r2SCAN meta-GGA predicts that monoclinic ErAgW2O8 (C2/m) has a Bader volume averaged over Ag sites of 18.5 Å³, a Bader volume averaged over Er sites of 12.2 Å³, a Bader volume averaged over W sites of 9.0 Å³ and a Bader volume averaged over O sites of 12.6 Å³.
r2SCAN meta-GGA gives hexagonal Gd3NiAlS7 (P63) a Bader volume averaged over Gd sites of 16.5 Å³, a Bader volume averaged over Ni sites of 10.4 Å³, a Bader volume averaged over Al sites of 4.9 Å³ and a Bader volume averaged over S sites of 26.3 Å³.